compound & space group & method & remark & highest phonon wavenumber at q = 0 (without LO–TO splitting) [1/cm] \\
\hline
tetragonal Ti4MnRh3 & No. 123 & PET-OMat-S (machine-learned potential) & without LO-TO splitting & 329 \\
tetragonal Y5PdTe4 & No. 87 & PET-MAD-S 1.6 (machine-learned potential) & without LO-TO splitting & 167 \\
trigonal lithium hexafluoroplumbate & No. 162 & PET-MAD-S 1.6 (machine-learned potential) & without LO-TO splitting & 520 \\
Ga3NPSb & Cm & PBEsol & without LO-TO splitting & 567 \\
tetragonal Ag8Ge & No. 139 & PBEsol & without LO-TO splitting & 154 \\
monoclinic Cs2SrSn2S4 & No. 12 & PBEsol & without LO-TO splitting & 291 \\
RaCoO6At & P312 & PBEsol & without LO-TO splitting & 631 \\
hexagonal Ti2PdN & No. 194 & PET-MAD-S 1.6 (machine-learned potential) & without LO-TO splitting & 611 \\
cubic Ra2CaWO6 & No. 225 & PBEsol & without LO-TO splitting & 810 \\
Al2TeSe4 & I4/m & PBEsol & without LO-TO splitting & 403 \\
orthorhombic Fe5Al6 & No. 71 & MEAM (force field) & without LO-TO splitting & 443 \\
monoclinic SrAg3Ga2 & No. 12 & PBEsol & without LO-TO splitting & 232 \\